crystal & symmetry & case & method & remark & result \\
\hline
TiN & Fm-3m & Ar trapped at a vacancy of Ti & RPBE on rescaled r2SCAN geometries & not checked against measurements; the small cell strains the interstitial, raising its energy & log10 of the vacancies per host atom needed to trap half of the Ar (100 °C) -77.6; log10 of the vacancies per host atom needed to trap half of the Ar (400 °C) -42.5; log10 of the vacancies per host atom needed to trap half of the Ar (800 °C) -26.2 \\
5-atom Co cluster on the Cu(111) surface & - & unreacted with the surface & RPBE & the same calculation in r2SCAN+rVV10 missed its lab check & energy of the heaped or upright form less the flat-lying form -0.15 eV \\
amorphous SiO2 surface with an OH density of 4.1 nm⁻² & - & reaction [C2H3O2]* + Mo(CO)6 → [C2H3O2]Mo(CO)5* + CO at a full inhibitor layer of acetic acid (bound by AcOH + OH* → C2H3O2* + H2O; 3.4 per nm²), 1.45 nm² cell, gas at 10 Pa & transition-state theory on ωB97M-V//r2SCAN+rVV10 & not checked against measurements; one patch of a glass that a learned potential made; the slab has a lower form; with estimated vibrations & Arrhenius activation energy of desorption of the gaseous product (250 °C) 0.12 eV; log10 of the rate constant of desorption of the gaseous product in s⁻¹ (250 °C) 12.4 \\
clean m-ZrO2(-111) & - & C atom (bonded to 3 H and O) of intact adsorbed MeOH, coverage 0.75 per nm² & r2SCAN on r2SCAN+rVV10 geometries & - & Bader charge of C (ground state) 0.46 e; Bader charge of C (with the core hole, counting its charge) -0.60 e; adsorbate's gain of Bader electrons with the core hole (which overstates the charge transfer) 0.15 \\